Calculated properties

formula  space group  case  functional  result  expt.
L21 Ru<sub>2</sub>FeSi  -  -  r2SCAN  calculated density 9.38 g cm⁻³; ΔE vs. competing phases -75 meV atom⁻¹; E<sub>coh</sub> 5.94 eV per atom; Fermi-level density of states 0.51 per eV per atom  -
Fe<sub>3</sub>Ni<sub>4</sub> intermetallic  I4/mmm  (105) face  r2SCAN  work function φ 4.54 eV  -
CaCr<sub>3</sub>O<sub>4</sub> (calcium chromium oxide)  Pm-3n  -  the RPA on the spins' coupling (on r²SCAN+U's orbitals)  RPA energy difference ΔE = E(AFM) − E(FM) -354 meV per magnetic atom  -
Mg<sub>3</sub>Al<sub>2</sub>Si<sub>3</sub>O<sub>12</sub> garnet  -  -  r2SCAN  heat of formation -3.11 eV per atom  formation enthalpy = -6285 kJ/mol, or -3.257 eV/atom (pyrope, 298.15 K)
CoSi (cobalt monosilicide)  Pnma  (011) face  r2SCAN  ionization energy 4.69 eV  -
TiNb<sub>5</sub>C<sub>4</sub> (titanium niobium carbide)  C2/m  (100) face  r2SCAN  surface energy per unit area 2.19 J m⁻²  -
Ag3 O3 Sb1  P-31m  -  r²SCAN+rVV10  V/N 15.0 Å³/atom  -
Ta<sub>2</sub>Te<sub>5</sub> (tantalum telluride)  P2<sub>1</sub>/m  -  r²SCAN+rVV10  heat of formation -0.34 eV per atom  -
Ag<sub>2</sub>Cd intermetallic  Cmcm  no spin  r²SCAN+rVV10  V/N 17.8 Å³/atom  -
Cr1 S2 Se6 Ti3  R-3m  -  derived from the filling of voids (a learned potential's choice of filling)  specific capacity Q at full Mg insertion 71 mAh/g  -
Zn3Fe2Ga4Te12  I-42m  -  r²SCAN+rVV10  heat of formation -0.33 eV per atom  -
Bi<sub>2</sub>RuO<sub>7</sub> (bismuth ruthenium oxide)  Ima2  -  r²SCAN+rVV10  calculated density 6.87 g cm⁻³; ΔE vs. competing phases 173 meV atom⁻¹; E<sub>coh</sub> 4.11 eV per atom  -